First-principles data

r2SCAN gives SnAu₂Mg₃ in P4/mmm, No. 123 an EFG tensor eigenvalue V_zz for Sn of -7.34 ×10²¹ V/m² and an EFG asymmetry parameter η at the Sn site of 0.00. r2SCAN+rVV10 predicts that ScHgCsBr₆ in P312, No. 149 has a ΔH_f of -1.48 eV atom⁻¹. r2SCAN gives Zn₆Nb₂Hf in R3̄m, No. 166 a per-atom electron population of the occupied Hf(5d) states of 3.7, an occupied Hf 5d band center relative to the Fermi level of -2.16 eV, a per-atom electron population of the occupied Nb(4d) states of 4.9, an occupied Nb 4d band center relative to the Fermi level of -1.86 eV, a per-atom electron population of the occupied Zn(3d) states of 9.9 and an occupied Zn 3d band center relative to the Fermi level of -7.34 eV. r2SCAN gives Ta4Nb5Pd in P4/mmm a bulk modulus of 190 GPa. r2SCAN+rVV10 shifted to the HSE06 gap gives HgGaAlTe4 in I-4 a refractive index extrapolated to infinite wavelength of 2.97, an ε_inf of 8.83, a RI at 589 nm of 3.55, a static electronic birefringence of 0.043, a double refraction for 589 nm light of 0.020 and an energy at which direct absorption first reaches 1 per micrometre of 1.97 eV. r2SCAN gives Pt₅SiBi in P4/mmm, No. 123 a maximum ρλ over the transport axes of 17.8 ×10⁻¹⁶ Ω m². r2SCAN+rVV10 predicts that C13H19F2NO5 in P-1 has an atomic volume of 8.9 A^3/atom. r2SCAN+rVV10 predicts that Tl3Ce2ZrSe6 in C2/m has a total magnetic moment per atom of 0.00 Bohr magnetons per atom. r2SCAN+rVV10 predicts that SnCu₂Te₂ in C2/c, No. 15 has an in-plane m_e* of 0.16 mₑ, a m_e* (DOS) of 0.51 mₑ, an effective density of states in the conduction band at 300 K of 9.2e+18 cm^-3, an energy separation between the two lowest conduction bands of 0.18 eV, an effective mass of a hole (m*_h) of 0.12 mₑ and an in-plane hole effective mass m*_h,∥ of 0.084 mₑ. r2SCAN predicts that ordered Ba₀.₅Ca₀.₅CuZn in P3̄m1, No. 164 has an imaginary part of the dielectric constant due to interband transitions at 0.5 eV of 62, an imaginary part of the dielectric constant due to interband transitions at 0.75 eV of 34, an imaginary part of the dielectric constant due to interband transitions at 1 eV of 29, an imaginary part of the dielectric constant due to interband transitions at 1.25 eV of 29, an imaginary part of the dielectric constant due to interband transitions at 1.5 eV of 21 and an imaginary part of the dielectric constant due to interband transitions at 2 eV of 12. r2SCAN+U predicts that Li4CeCu3F12 in Im-3 has a per-atom electron population of the occupied Ce(5d) states of 0.9, an occupied Ce 5d band center relative to the Fermi level of -6.50 eV, a per-atom electron population of the occupied Ce(4f) states of 1.2, an occupied Ce 4f band center relative to the Fermi level of -0.66 eV, a per-atom electron population of the occupied Cu(3d) states of 9.6 and an occupied Cu 3d band center relative to the Fermi level of -2.49 eV. r2SCAN predicts that Rh₃LaSi₂ in Imma, No. 74 has a R(450 nm) of 44 %, a R(550 nm) of 53 %, a R(633 nm) of 53 % and a R(650 nm) of 52 %. r2SCAN predicts that SnRhRuMn in F4̄3m, No. 216 has a reflection dip wavelength λ_dip of 580 nm and a reflectance at the dip minimum of 46 %. r2SCAN+rVV10 predicts that GaBa₂GeP in P2₁/m, No. 11 has an energy spacing of the two uppermost valence bands of 0.52 eV. r2SCAN shifted to the HSE06 gap predicts that AgKSO₄ in P31c, No. 159 has an ordinary refractive index at 589 nm of 1.62 and a refractive index for 589 nm light polarised parallel to the c-axis of 1.61. r2SCAN+rVV10 gives Bi₆In₅ in Immm, No. 71 a minimum Bi–Bi interatomic distance of 3.06 Å, a minimum In–In interatomic distance of 3.17 Å and a distance between the nearest indium and bismuth atoms of 3.21 Å.